First-principles data

regular Zn-O bond near the a-SiO2/a-InGaZnO4 interface (0.6 Å into the amorphous SiO2 from interface 1, total charge 0, reaction: among the atoms of Zn-O + NH3, a step that breaks In-O, In-O, Zn-O, Zn-O, Zn-O, Si-N and N-H and forms In-O, Zn-N, Zn-O, Zn-N and O-H) was studied in r2SCAN+rVV10 (remark: one path at one site in one model; may include a change elsewhere in the stack; not checked against measurements), where its initial-state energy relative to the isolated neutral site and gas-phase NH3 equals -0.94 eV and its FS energy referenced to the separated reactants, neutral site and gas-phase NH3 equals 1.36 eV.

near-interface regular Si-Si bond in Si4O5N2 on Si(001) (1.0 Å into the Si from interface 1, total charge 0, reaction: Si-Si + NH3 → Si-NH2 + H-Si) was studied in r2SCAN (remark: one path at one site in one model; not checked against measurements), where its initial-state energy relative to the isolated neutral site and gas-phase NH3 equals -0.24 eV, its transition-state energy relative to the isolated neutral site and gas-phase NH3 equals 2.12 eV and its FS energy referenced to the separated reactants, neutral site and gas-phase NH3 equals 0.47 eV.

regular Ga-O bond near the a-Al2O3/a-In3GaZn2O8 interface (0.4 Å into the amorphous Al2O3 from interface 1, total charge 0, reaction: Ga-O + NH3 → Ga-NH2 + H-O) was studied in r2SCAN+rVV10 (remark: one path at one site in one model; not checked against measurements), where its initial-state energy relative to the isolated neutral site and gas-phase NH3 equals -0.18 eV.

Within r2SCAN+rVV10, a near-interface V_O at Si(001)/SiO2, interface model 2 (1.4 Å into the Si from interface 1, total charge 0, reaction: Si-Si + NH3 → Si-NH2 + H-Si) (remark: one path at one site in one model; the bonds that change differ from those named; may include a change elsewhere in the stack; not checked against measurements) is found to have an initial-state energy relative to the isolated neutral site and gas-phase NH3 of -0.36 eV, a transition-state energy relative to the isolated neutral site and gas-phase NH3 of 0.80 eV and a FS energy referenced to the separated reactants, neutral site and gas-phase NH3 of -0.01 eV.

a normal Si–Si bond in the vicinity of the Si0.75Ge0.25(001)/SiO2 interface (Si0.75Ge0.25 at the in-plane lattice constant of Si) (1.6 Å into the Si0.75Ge0.25 from interface 1, total charge 0, reaction: Si-Si + NH3 → Si-NH2 + H-Si) was studied in r2SCAN+rVV10 (remark: one path at one site in one model; the start differs between HSE06 and r2SCAN; not checked against measurements), where its initial-state energy relative to the isolated neutral site and gas-phase NH3 equals 0.09 eV.

a regular C-C bond near the interface of SiO2 on the polar faces of 4H-SiC (model 4) (1.1 Å into the 4H-SiC from interface 1, the Si face, (0001), of 4H-SiC against SiO2, total charge 0, reaction: C-C + NH3 → C-NH2 + H-C) was studied in r2SCAN+rVV10 (remark: one path at one site in one model; not checked against measurements), where its initial-state energy relative to the isolated neutral site and gas-phase NH3 equals 0.18 eV, its transition-state energy relative to the isolated neutral site and gas-phase NH3 equals 3.33 eV and its FS energy referenced to the separated reactants, neutral site and gas-phase NH3 equals 1.54 eV.